Computed values

r2SCAN molecular dynamics predicts that the recoil ejection of HfCl from the surface of rearranged form of bare monoclinic HfO2(001), then modified (added HCl: 5.7 per nm²) (kick along the outward normal to the group HfCl as a whole, which has 5 Hf-O and 1 Hf-Cl bonds to the surface and whose Hf lies 2.21 Å below the highest atom, 1.06 nm² cell at 0 K, one trajectory after a recoil of 15.44 eV, the departing fragment being the kicked atoms with any ligands that hung on them, less any that have broken away) (remark: may be off, as the trajectory didn't conserve energy well) has a force pulling the departing fragment back (at 162.95 fs) of -1.52 eV/Å, a force pulling the departing fragment back (at 220.01 fs) of -1.74 eV/Å, a force pulling the departing fragment back (at 279.72 fs) of -0.32 eV/Å and a force pulling the departing fragment back (at 339.57 fs) of 3.32 eV/Å.